hydroxylated β-Ga2O3(010), with 5.8 terminal OH and 5.8 bridging OH per nm², surface Ga atom (bonded to 5 O, and to O of the adsorbate; 1.8 Å below the adsorbate-free surface's top heavy atom) beside intact adsorbed MeOH, coverage 0.73 per nm²
functional: HSE06 ΔSCF on r²SCAN+rVV10 geometries
remark: its lab check passed, but had no case like this; its calibration, in a metal, may not carry over
BE(Ga 2p3/2) relative to E_vac of the surface prior to adsorption (single-line experimental calibration): 1122.75 eV